Calculated properties

According to DFT (r2SCAN), Ti substituting for Co at the Σ5 (310)[001] symmetric tilt grain boundary in fluorite CoSi2 (substituting on the most open Co site, one solute atom per 0.89 nm²) (remark: not checked against measurements; it has split into two defects; the solute relaxes over 1 Å off that site) has a segregation energy from its most stable form, off the lattice sites beside an empty Co site, in bulk CoSi2 (negative if bound) of -2.42 eV.